First-principles data

CaZnCdTeO6 (R3) / SevenNet-0 (machine-learned potential) / G_VRH: 47.55 GPa / E_Hill: 126.3 GPa / C11: 202.2 GPa / C12: 111.6 GPa / C13: 80.35 GPa / C33: 165.0 GPa
SrCuGe₃ (Fmm2) / MACE-MPA-0 (machine-learned potential) / volume: 21 Å3/atom
stannite Cu₂ZnSnS₄, Y substituting for Sn (YSn), 1 of 4 replaced / r2SCAN / ΔE_sub: -3.3 eV
Sr2Bi2O5 (Pnma), Cd substituting for Bi (site 2 of 2), 1 in 8 / PBEsol / ΔE_sub: 2.5 eV
Y₃AgGa₁₂ (P4/mmm) / r2SCAN+D3(BJ)-ATM / DOS near EF (about ±0.4 eV): 0.315 states/eV per atom
PdAu₆In₂ (C2/m) / r2SCAN+SOC (remark: doubtful: it includes the strain energy of another functional's geometry) / formation enthalpy: -0.2 eV per atom
Mo₃Ga₂B₂ (Immm) / HSE12s / calculated Eg: 0.0 eV
PbPdO₂ (Imma), Cr substituting for Pd (CrPd), 1 of 8 replaced / PBEsol / DOS near EF (about ±0.4 eV): 0.159 states/eV per atom / spin polarisation of the electronic states near the Fermi level: 24.79 % / net μ_spin per cell: 3.681 μB / maximum local spin moment: 2.712 μB
Ta₃Mo (P2₁/m), (001)-oriented surface, 11.0 Å thick layer / r2SCAN+SOC / DOS near EF (about ±0.2 eV): 0.902 states/eV per atom
Ir₁₄PtAl₃ (Cmmm), middle dopant pair / r2SCAN / DOS near EF (about ±0.4 eV): 0.814 states/eV per atom / E_int of the pair (< 0 for attraction): -0.020 eV
Y₂MnS₄ (Cmc2₁), neutral S vacancy defect (VS) (site 3 of 4), vs. pure elements, 28 atoms/cell / r2SCAN (remark: not the ground state) / E_f: 4.6 eV
CaZn3Ge2 (C2/m), (100) surface, 21.5 Å film / r2SCAN / surface energy γ: 0.9 J/m²
Be₂Hf (P6/mmm), (11-20)-oriented surface, 3.8 Å thick layer / PBEsol / surface energy γ: 2.6 J/m²
LiSn₃BiTe₅, (11-20)-oriented slab, thickness ≈ 9 Å, indices referred to the ordered cell / HSE06 / ionization potential (IP): 4.7 eV
La2Rh3ZnSi4 (P-4m2), Au substituting for Rh (5-fold site), 1 in 12 / r2SCAN / ΔE_sub: 0.6 eV
BaAl₂S₄ (P4/nbm), (100)-oriented surface, 11.5 Å thick layer / HISS+SOC / electron affinity (EA): 2.4 eV
Al₂AsSb (R-3m), Sn substituting for Sb (SnSb), 1 of 13 replaced / AM05 / DOS near EF (about ±0.4 eV): 0.356 states/eV per atom
La₆PS₅ (C2/m) / r2SCAN / volume: 26 Å3/atom
BaRhPd₂Ga₄ (R-3m), (11-20)-oriented surface, 4.2 Å thick layer / r2SCAN / vacuum work function: 3.7 eV
Ti2Pt3S5Se5 (P1), Bi substituting for Ti (next to 3 S and 3 Se), 1 in 4 / HSE06+D3(BJ) / calculated widest band gap in the vicinity of the Fermi level: 0.530 eV / calculated energy gap between occupied and unoccupied states: 0.000 eV
CuAgSnS₂Se (P2₁) / revTPSS (remark: doubtful: it includes the strain energy of another functional's geometry) / formation enthalpy: -0.2 eV per atom
PtNi₄ (I4/m), (110)-oriented surface, 8.0 Å thick layer / r2SCAN / surface energy γ: 2.5 J/m²
LiNbO3-type ZnGeO3 (R3c), B substituting for Ge, 1 in 8 / r2SCAN / ΔE_sub: 0.9 eV
In₂HfCl₂Br₄ (C2/m), (001)-oriented surface, 11.9 Å thick layer / r2SCAN+SOC (remark: doubtful: it includes the strain energy of another functional's geometry) / surface energy γ: 0.0 J/m²